Simulation summary

| Compound | Space group | Case | lab value | Theory | Remark | Result |
|---|---|---|---|---|---|---|
| Co₅Ta₄Sb₅ | I4̄ | 121Sb Mössbauer spectroscopy | - | r²SCAN | - | average isomer shift relative to InSb 2.72 mm/s |
| OsAg₂Cl₆ | R3̄ | - | - | r2SCAN+rVV10 | - | nearest-neighbour Os–Cl distance 2.33 Å; nearest-neighbour Ag–Cl distance 2.55 Å |
| alpha-ThSi2-type LaGe2 | I41/amd | - | - | r²SCAN | - | volume-normalized absorption cross section of a small nanosphere in water (400–700 nm) 17 μm²/μm³; volume-normalized absorption cross section of a small nanosphere in water (700–1350 nm) 5.1 μm²/μm³ |
| InNa₅Cl₆ | C2/m | - | - | r2SCAN+rVV10 shifted to the HSE06 gap | - | refractive index in the long-wavelength limit 1.74; ε_inf 3.04; optical constant n at 589 nm 1.79; optical birefringence (λ → ∞) 0.003; birefringence value (Δn) at λ = 589 nm 0.003; Vd 22 |
| Ti2CrRh | P4/mmm | - | - | r²SCAN | metallic, and in good metals electrons carry most of the heat | ratio of bulk modulus to shear modulus 2.16; compressional wave velocity 6.12 km/s; shear wave velocity 3.28 km/s; Debye sound velocity vD 3.66 km/s; Debye temperature θD 448 K; minimum lattice thermal conductivity 1.2 W/(m K) |
| CaB₂H₈ | P4₂/m | - | - | HSE | - | calculated VBM–CBM gap 6.57 eV |
| PtFe₃ | Fm3̄m | - | - | r²SCAN | - | number of electrons in occupied 3d states per Fe atom 6.7; normalized first moment of the occupied Fe 3d projected density of states about EF -3.03 eV; number of electrons in occupied 5d states per Pt atom 9.0; normalized first moment of the occupied Pt 5d projected density of states about EF -4.54 eV |
| ordered CaGa₂.₅Al₁.₅ | P4̄m2 | - | - | r²SCAN | - | mean Ca Bader volume 15.0 Å3; mean Ga Bader volume 23.6 Å3; mean Al Bader volume 18.3 Å3 |
| Ba4OCl6 | P63mc | - | - | r2SCAN+rVV10 | - | mean net atomic charge of Ba from Bader analysis 1.58 e; mean net atomic charge of O from Bader analysis -1.43 e; mean net atomic charge of Cl from Bader analysis -0.82 e |
| GaNi₂LaGe | P4/nmm | - | - | r²SCAN | - | second-order elastic constant C11 186 GPa; second-order elastic constant C12 60.0 GPa; second-order elastic constant C13 102 GPa; second-order elastic constant C33 147 GPa; second-order elastic constant C44 45.8 GPa; second-order elastic constant C66 19.4 GPa |
| SnTi₃H₂ | Ama2 | - | - | r²SCAN | - | nearest-neighbour Ti–H distance 1.89 Å; nearest-neighbour Sn–H distance 2.94 Å |
| AlZn₃Au₄Sr₂ | P4̄m2 | - | - | r²SCAN | - | number of electrons in occupied 5d states per Au atom 9.8; normalized first moment of the occupied Au 5d projected density of states about EF -4.94 eV; number of electrons in occupied 3d states per Zn atom 10; normalized first moment of the occupied Zn 3d projected density of states about EF -7.54 eV; number of electrons in occupied 3p states per Al atom 2.9; normalized first moment of the occupied Al 3p projected density of states about EF -2.80 eV |
| tavorite LiFePO₅H | - | - | - | r2SCAN+U | - | Vzz at the Li nucleus 0.115 ×10²¹ V/m²; ηQ(Li) 0.57; Li quadrupolar coupling magnitude 0.111 MHz; Li NQR frequency ν_NQR (highest line) 0.058 MHz; Vzz at the H nucleus 3.55 ×10²¹ V/m²; ηQ(H) 0.07 |
| GaPt₉Zr₂ | P4/mmm | - | - | r²SCAN | - | plasma frequency 2.68 eV; rms band velocity at the Fermi level 3.63 ×10⁵ m/s; figure of merit ρ0λ 27.6 ×10⁻¹⁶ Ω m²; plasma frequency along the direction where it is lowest 2.39 eV; maximum plasma energy ħω_p 2.82 eV; ρλ product along the best axis 25.1 ×10⁻¹⁶ Ω m² |
| Mg4Ir2GeSi | P-6m2 | - | - | r²SCAN | - | real dielectric function ε1(633 nm) 2.2; ε2 at 633 nm 13 |
| CuTi₄N₂ | Cmcm | - | - | r²SCAN | - | G-modulus 122 GPa; Young's modulus E 305 GPa; Poisson coefficient 0.25; density 5.60 g/cm^3; bulk modulus B 205 GPa; A^U 0.14 |
| AcLiOI₂ | P4/nmm | - | - | HSE | - | calculated VBM–CBM gap 4.22 eV |
| GaPtNiSc | P3̄m1 | - | - | r²SCAN | - | Ni quadrupolar coupling magnitude 14.9 MHz; Ni NQR frequency ν_NQR (highest line) 7.44 MHz |
| Ag₂IrMg₂ | I4/mmm | - | - | r²SCAN | - | Vzz at the Mg nucleus 0.86 ×10²¹ V/m²; ηQ(Mg) 0.00; Mg quadrupolar coupling magnitude 4.12 MHz; Mg NQR frequency ν_NQR (highest line) 1.24 MHz; Vzz at the Ag nucleus -3.94 ×10²¹ V/m²; ηQ(Ag) 0.00 |
| NbTe₂ | R3m | - | - | r2SCAN+rVV10 | - | plasma frequency 1.67 eV; rms band velocity at the Fermi level 2.65 ×10⁵ m/s; figure of merit ρ0λ 51.4 ×10⁻¹⁶ Ω m²; plasma frequency along the direction where it is lowest 1.01 eV; maximum plasma energy ħω_p 1.91 eV; ρλ product along the best axis 37.4 ×10⁻¹⁶ Ω m² |
| C₂₈H₂₂Cd₃O₂₀P₄ | P1̄ | - | - | r2SCAN+rVV10 | - | electron effective mass m* (in-plane) 4.1 m0; density-of-states mass of conduction electrons 4.1 m0; effective density of states in the conduction band at 300 K 2.1e+20 cm⁻³; E_CB2 − E_CB1 0.05 eV; effective mass of a hole (m*h) 6.6 m0; in-plane hole mass 4.5 m0 |
| Rh₅Sc₂B₂As | P4/mbm | - | - | r²SCAN | - | ε″ (interband, 0.5 eV) 32; ε″ (interband, 0.75 eV) 33; ε″ (interband, 1 eV) 25; ε″ (interband, 1.25 eV) 23; ε″ (interband, 1.5 eV) 23; ε″ (interband, 2 eV) 21 |
| Tl3AcU2Te6 | C2/m | - | - | r2SCAN+rVV10 shifted to the HSE06 gap | - | refractive index in the long-wavelength limit 3.03; ε_inf 9.16; optical constant n at 589 nm 2.81; optical birefringence (λ → ∞) 0.298; birefringence value (Δn) at λ = 589 nm 0.535; direct optical absorption onset E_onset at 1 μm⁻¹ 1.40 eV |
| As₂O₃ | P2₁ | - | As2O3 (claudetite, P21/c): size of the birefringence = 0.14 (greatest minus least index); As2O3 (cubic (arsenolite), Fd-3m): refractive index = 1.755 (single crystal, at 589 nm) | r2SCAN+rVV10 shifted to the HSE06 gap | - | refractive index in the long-wavelength limit 1.93; ε_inf 3.72; optical constant n at 589 nm 1.98; optical birefringence (λ → ∞) 0.121; birefringence value (Δn) at λ = 589 nm 0.138; Vd 27 |
| MgIrPtB | Amm2 | - | - | r²SCAN | - | second-order elastic constant C44 73.4 GPa; second-order elastic constant C55 81.4 GPa; second-order elastic constant C66 79.4 GPa |
| CrCu₃Te₃S | R3m | - | - | r²SCAN | - | number of electrons in occupied 3d states per Cu atom 9.7; normalized first moment of the occupied Cu 3d projected density of states about EF -2.70 eV; number of electrons in occupied 3d states per Cr atom 5.1; normalized first moment of the occupied Cr 3d projected density of states about EF -2.28 eV; number of electrons in occupied 5s states per Te atom 1.8; normalized first moment of the occupied Te 5s projected density of states about EF -11.46 eV |
| Ce₂P₃N₇ | C2/c | - | - | r²SCAN | - | total magnetic moment per atom 0.17 μ_B/atom |
| BaMn8O16 | P2/c | - | - | r2SCAN+U | - | valence-band hole effective mass at an angle of 7° to the reciprocal axis a* 13 m0; hole band mass in a direction inclined at 7° to [001] 17 m0; hole effective mass along b 17 m0 |
| USrKCl₆ | P3̄1c | - | - | r2SCAN+U | - | nearest-neighbour U–Cl distance 2.78 Å; nearest-neighbour Sr–Cl distance 2.90 Å; nearest-neighbour K–Cl distance 3.18 Å |
| TlSiF₅ | Imm2 | - | - | r2SCAN + SOC | - | spin-orbit-induced spin splitting in the valence band 0.00 meV; energy separation of the spin-split conduction bands 0.00 meV |
| TiPdZn | P4/nmm | - | - | r²SCAN | - | ε″ (interband, 3 eV) 13; ε″ (interband, 5 eV) 8.3 |
| BaNiPdGa | R3m | - | - | r²SCAN | - | Fermi-level DOS projected onto Ba 5d orbitals (per eV per Ba atom) 0.41; Fermi-level DOS projected onto Ni 3d orbitals (per eV per Ni atom) 0.57; Fermi-level DOS projected onto Pd 4d orbitals (per eV per Pd atom) 0.22; Fermi-level DOS projected onto Ga 4s orbitals (per eV per Ga atom) 0.043; Fermi-level DOS projected onto Ga 4p orbitals (per eV per Ga atom) 0.53 |